DFT results

crystal	symmetry	case	theory	result	experiment
ZnCdAs2P2	P1	-	GGA-PBEsol	highest phonon frequency at q = 0 for the cell used in the calculation 372.9 cm^-1; excess enthalpy over a mechanical mixture of I212121 CdAsP and I212121 ZnAsP -2.190 meV/atom	-
NiLi	Pm-3m	-	GGA-PBEsol	average volume per atom 11 Å3/atom	-
CdAs2	I4122	at 3 GPa	HSE06@PBE	computed bandgap 0.8 eV	CdAs2 (I4122) at ambient pressure: band gap = 1.0 eV (approximate value, crystalline)
FeSi-type RuGe	-	-	r²SCAN	average volume per atom 14 Å3/atom	-
Cd₅S₃Te₂	I4̄m2	-1.5% uniaxial strain along [001]	GGA-PBEsol	strain energy 0.444 meV/atom; uniaxial tensile stress (negative in compression) -0.330 GPa	-
BiP₃S₂Te₄	R3m	-	HISS	computed lowest direct band-gap energy E_dir 0.370 eV	-
Zr2ZnC	R-3m	-	GGA-PBEsol	formation energy -0.6 eV per atom	-
SnSiO4	P63	-	r²SCAN	electron band mass 0.58 m₀	-